crystal; symmetry; system; method; remark; result; measured
CuAlSn2O6; R3; -; OFR2; -; mean atomic volume 10.9 Å³ per atom; -
Ni2AuGa; P4/mmm; +1.2% biaxial strain parallel to (001); HSE12s; -; computed E_gap 0.00 eV; -
Mo4N3; I4/mmm; -; DFT (PBEsol); -; enthalpy of formation -0.35 eV/atom; -
FeCo2Sn4; I4/mmm; -; optB88-vdW; -; mean atomic volume 17.8 Å³ per atom; -
TiNbRu6; P4/mmm; -; DFT (PBEsol); -; enthalpy of formation -0.15 eV/atom; -
IrSbP; P21/c; -; DFT (PBEsol); -; lowest Γ-point phonon frequency excluding acoustic modes (imaginary reported as negative) 97.41 cm-1; -
zinc-blende AlAs; F-43m; -; HSE06 hybrid DFT; -; computed E_gap 2.12 eV; band gap 2.16 eV (approximate)
NaSbSe2; R-3m; -1.5% biaxial strain in the (11-20) plane; HSE06 hybrid DFT; -; "unit-cell edge length c 20.85 angstrom; ρ_calc 4.976 g/cm^3; mean nearest-neighbor separation 2.886 angstrom; minimum first-shell coordination distance d_min of Na 2.970 angstrom; longest Na–neighbour distance in the first coordination sphere 3.020 angstrom; strain along the (11-20) plane normal 0.849 %"; unstrained NaSbSe2 (β, NaCl type, high-temperature modification, Fm-3m): density 4.73 g/cm³ (X-ray density)
CaCd2Ag2; I4/mmm; using the CaAu2Ag2 cell parameters; MS-B86bl; -; computed E_gap 0.00 eV; -
Hf6Nb2VIn3; Cmmm; -; HSE06 hybrid DFT; -; "near-Fermi-level density of states (DOS, window half-width ≈ 0.4 eV) 0.497 states/eV per atom; electron spin polarization in an energy window around E_F 0.61 %"; -
B2PSb; R3m; +1% uniaxial strain parallel to [0001]; HSE06 hybrid DFT; -; computed E_gap 0.85 eV; -
YTlSe2; P6_3/mmc; -; DFT (PBEsol); doubtful; conduction-band effective mass 0.67 m₀; -
NaRhTe2; R-3m; -; DFT (PBEsol); -; "elastic stiffness c33 46.53 GPa; elastic stiffness c44 15.55 GPa; Poisson's ratio (Voigt–Reuss–Hill average) 0.293; polycrystalline longitudinal sound velocity 3.407 km/s; transverse wave speed c_T in a polycrystalline solid 1.844 km/s; elastic-constant Debye temperature T_D 209.7 K"; -
Cs2SiS3; C2/m; -0.75% uniaxial strain parallel to [010]; HSE06 hybrid DFT; -; computed E_g^dir 4.071 eV; -
AlFeO3; Amm2; -; r2SCAN meta-GGA; not the ground state; maximum atom-resolved spin moment 3.887 Bohr magnetons; -
Hf2Mn3Ga; R-3m; +1% biaxial strain in the (0001) plane, other dimensions held; PET-OMat-S (machine-learned potential); -; lowest Γ-point phonon frequency excluding acoustic modes (imaginary reported as negative) 114.6 cm-1; -
L12 TiRh3; -; -3% uniaxial strain parallel to [111]; HSE06 hybrid DFT; -; lowest Γ-point phonon frequency excluding acoustic modes (imaginary reported as negative) 162.0 cm-1; -
SrRhGa3; I4mm; -; r2SCAN meta-GGA; -; enthalpy of formation -0.59 eV/atom; -
hexagonal perovskite barium nickelate; -; +2% biaxial strain parallel to (0001); r2SCAN meta-GGA; -; computed E_gap 1.74 eV; -
In6GaAlP8; R3m; -; r2SCAN meta-GGA; -; computed E_g^dir 1.025 eV; -
SnPbGe2; P3m1; -; PET-OMat-S (machine-learned potential); -; "Voigt–Reuss–Hill shear modulus 22.53 GPa; Young's modulus E in the Hill approximation 57.00 GPa; elastic stiffness c11 74.92 GPa; elastic stiffness c12 24.93 GPa; elastic stiffness c13 21.22 GPa; elastic stiffness c33 79.28 GPa"; -
AgHg2InS4; I-42m; -; r2SCAN meta-GGA; -; "lattice parameter a 5.910 angstrom; unit-cell edge length c 11.60 angstrom; ρ_calc 6.166 g/cm^3; mean nearest-neighbor separation 2.513 angstrom; minimum first-shell coordination distance d_min of In 2.483 angstrom; longest In–neighbour distance in the first coordination sphere 2.483 angstrom"; -
Be3CdTe4; Cm; -; PET-OMAD-S (machine-learned potential); -; "Voigt–Reuss–Hill shear modulus 27.05 GPa; Young's modulus E in the Hill approximation 69.32 GPa; highest Γ-point phonon frequency of the simulation cell 478.7 cm-1; mixing energy relative to CdTe and BeTe in the P63mc structure 61.24 meV per atom; Poisson's ratio (Voigt–Reuss–Hill average) 0.281; polycrystalline longitudinal sound velocity 4.056 km/s"; -
Sr2AsBr; R-3m; -; r2SCAN meta-GGA; -; mean atomic volume 33.2 Å³ per atom; -
V2Fe; P-3m1; using the V2Ru cell parameters; MS2; -; near-Fermi-level density of states (DOS, window half-width ≈ 0.2 eV) 0.434 states/eV per atom; -
grossite (calcium dialuminate); -; -; DFT (PBEsol); -; enthalpy of formation -3.08 eV/atom; formation enthalpy -950.7 kcal/mol (298 K)
HfSn2Se6; C2/m; -; HSE06+D3(BJ); doubtful: it includes the strain energy of another functional's geometry; enthalpy of formation -0.76 eV/atom; -
chalcopyrite zinc germanium nitride; -; -; PET-MAD-S 1.6 (machine-learned potential); -; "elastic stiffness c44 150.5 GPa; Poisson's ratio (Voigt–Reuss–Hill average) 0.261; polycrystalline longitudinal sound velocity 7.196 km/s; transverse wave speed c_T in a polycrystalline solid 4.092 km/s; elastic-constant Debye temperature T_D 603.3 K"; -
W2CSi; Imm2; -; DFT (PBEsol); -; intrinsic resistivity at 300 K 29.9 μΩ·cm; -
GaAl2P3; I-4m2; -1% biaxial strain parallel to (001); DFT (PBEsol); -; "lowest Γ-point phonon frequency excluding acoustic modes (imaginary reported as negative) 106.4 cm-1; orientation-averaged phonon thermal conductivity at 300 K 39.83 W/(m·K); basal-plane (⊥ c) lattice thermal conductivity at T = 300 K 44.07 W/(m·K); isotopically pure lattice thermal conductivity κ_pure at 300 K, averaged over x, y and z 40.65 W/(m·K)"; -
ordered Sc0.2In0.8N; I-4m2; -; r2SCAN meta-GGA; -; enthalpy of formation -0.44 eV/atom; -
pyrite-type germanium dioxide; -; -; r2SCAN meta-GGA; -; lowest Γ-point phonon frequency excluding acoustic modes (imaginary reported as negative) 192.6 cm-1; -